DFT results

a-InGaZnO4 cooled at a rate of 270 × 10¹² K/s, O atom (bonded to 1 Ga and 2 Zn; to 1 Ga and 3 Zn without the defect; 3.72 Å from the defect) at interstitial H (charge -1; as a hydroxyl; nearest metals Zn at 2.1 Å, Ga at 2.3 Å, Ga at 2.5 Å, In at 2.9 Å and In at 3.2 Å) | r²SCAN (remark: not checked against measurements; a learned potential made the glass; metals trap two of the electrons, and in HSE06 such forms are almost never as stable as charge +1; includes a lasting rearrangement of the glass; without the cell's charged background, about 0.2 eV higher per unit of positive charge; with the core hole its sign may differ) | initial-state ΔBE(O 1s) vs. the O mean in the defect-free film -0.78 eV | initial-state O 1s core-level binding energy shift relative to the same atom in the defect-free structure -0.10 eV